* vanadium-doped 2H-MoTe$_{2}$ (P63/mmc) at a doping level of 2.6×10²⁰ atoms/cm³ (2% Mo-site substitution), ordered uncharged dopants in a bulk layered crystal, r2SCAN+rVV10-optimized lattice of the undoped material, spin-orbit effects ignored: r2SCAN on r2SCAN+rVV10 geometries (remark: the same calculation in HSE06 missed its lab check) calculated ΔE$_{g}$ on doping (host-like band edges) -0.024 eV
* the reaction CH3NHCCH* → CH3NCCH* + H* on Al/Cu-terminated θ-CuAl2(101): r2SCAN+rVV10//rev-vdW-DF2 (remark: not checked against measurements) reaction energy with each species adsorbed separately -0.04 eV